Task: estimate the r2SCAN+rVV10 result for a gain peak (mostly the O-H stretch of weakly hydrogen-bonded OH bonded to Si; the higher in wavenumber of 2 such) in the infrared difference spectrum (after less before, reacting groups only, field normal to the surface, 20 cm-1 line width) of the step O-H* + RuCpEt(CO)2 → O-Ru(C5H5)(CO)2* + C2H6 on α-cristobalite SiO$_{2}$(101) slab bearing 4.9 single silanols (≡Si-OH) per square nanometer of surface (1.6 nm² surface cell) (remark: such values missed their lab check in r2SCAN+rVV10; the product may have lower forms).
Answer: harmonic frequency ω 3824 cm-1